Computed values

- chalcopyrite ZnSiAs2 (I-42d), Zn 2p core level, reference: zinc, in space group 194: r²SCAN VBM-referenced binding energy (BE) 1021.47 eV, core-level shift -0.33 eV, initial-state contribution to the core-level shift -0.96 eV, screening contribution to the core-level shift 0.62 eV